HSE06+D3(BJ) gives Bi6IS11 (P1, no. 1) (middle one of the dopant pairs) a calculated largest energy gap near the Fermi level of 1.771 eV and a calculated E_gap (HOMO-LUMO) of 1.771 eV. hybrid DFT (HSE06) predicts that Cs3F3O3Te (R3, no. 146) has a calculated largest energy gap near the Fermi level of 4.829 eV and a calculated E_gap (HOMO-LUMO) of 4.829 eV.